Computed values

HSE06 hybrid DFT predicts that Zr3Te2Se (space group #155) has a K0 of 112 GPa.
DFT (PBEsol) gives Ti3Rh2CoAl3 (space group #189) a K0 of 165 GPa.
rigid-ion Morse (force field) gives Ba3SnTi2O9 (space group #164) a K0 of 160 GPa.
DFT (PBEsol) gives TiRu3 (space group P63/mmc) a K0 of 275 GPa.
PET-OMAD-S (machine-learned potential) gives AuIn2Ga (space group #160) a K0 of 57 GPa.
MACE-MPA-0 (machine-learned potential) predicts that Ti2NbMo5 (space group C2/m) has a K0 of 226 GPa.
DFT (PBEsol) predicts that Ti2Pt2Au2InAl (space group #115) has a K0 of 163 GPa.
PET-OMat-S (machine-learned potential) predicts that ScPtPdZn (space group #119) has a K0 of 135 GPa.
MACE-MPA-0 (machine-learned potential) gives Na3ClBr2 (space group #164) a K0 of 20 GPa.
PET-OMat-S (machine-learned potential) gives Mg2Hg4Se5Te (space group #156) a K0 of 40 GPa.
MACE-MPA-0 (machine-learned potential) gives InGaS2Se (space group #8) a K0 of 26 GPa.
PET-MAD-S 1.6 (machine-learned potential) predicts that In2AlNP2 (space group #156) has a K0 of 87 GPa.
PET-OMat-S (machine-learned potential) predicts that TiRu2PtAl2 (space group #65) has a K0 of 203 GPa.
rigid-ion Morse (force field) gives MnSiO3 (space group R-3) a K0 of 163 GPa. In the lab, MnSiO3 (clinopyroxene P21/c) shows a bulk modulus of 102 GPa.
PET-OMat-S (machine-learned potential) gives Ag2HgZrTe4 (space group #121) a K0 of 37 GPa.
r2SCAN meta-GGA predicts that Sc3PTe2 (space group #139) has a K0 of 61 GPa.